## Al$_3$Mo$_2$Cu [P4/mmm, tetragonal]
HSE results
C33: 273.7 GPa
C44: 62.79 GPa
isotropic Poisson ratio (VRH): 0.314
aggregate compressional wave velocity V$_P$: 5.950 km s⁻¹
isotropic aggregate V$_S$: 3.101 km s⁻¹
Debye temperature (elastic): 420.0 K